We ran HSE06 on Zr2TiAg (P4_2/mmc, #131) and found that its computed band gap is 0.00 eV. When Mg2HgZnTe2Se2 (Pmm2, #25) is calculated with LDA (remark: doubtful), the mean electronic relative permittivity is 7.767 and the long-wavelength refractive index (mean over directions) is 2.787. We ran MACE-MPA-0 (machine-learned potential) on LaFeCoP2 (I-4m2, #119) and found that its bulk modulus is 128 GPa. When Ti6N (P-31m, #162) (+1.5% equibiaxial strain in (0001), other strain components zero) is calculated with HSE06, the lowest optical phonon at the zone centre (negative if imaginary) is 175.2 cm⁻¹. We ran HSE06 on VCoGe (P6_3/mmc, #194) (-2.4% equibiaxial strain in (0001), other strain components zero) (remark: without LO-TO splitting) and found that its highest zone-center phonon frequency is 346 cm⁻¹. When NbV3C4 (Pmm2, #25) is calculated with optB86b-vdW, the density of states within about 0.2 eV of the Fermi level is 0.708 states/eV per atom. We ran BLYP on Ba3Ti2SnO9 (P-3m1, #164) (remark: doubtful: it includes the strain energy of another functional's geometry) and found that its formation energy is -3.01 eV per atom. We ran PET-OMat-S (machine-learned potential) on Ag2CdI4 (I-42m, #121) and found that its lowest optical phonon at the zone centre (negative if imaginary) is 28.51 cm⁻¹. When FrCsAgInCl6 (F-43m, #216) is calculated with GGA-PBEsol, the lowest optical phonon at the zone centre (negative if imaginary) is 41.87 cm⁻¹ and the birefringence (extraordinary less ordinary index) is 0.000. When BiSeO (I4/mmm) is calculated with optB88-vdW (remark: doubtful), the mean electron effective mass is 0.27 electron masses. We ran MACE-MPA-0 (machine-learned potential) on Mo3N (P6_322, #182) and found that its formation energy is -0.15 eV per atom. We ran LDA on MgLuPt2Al2 (P-3m1, #164) and found that its formation energy is -0.97 eV per atom.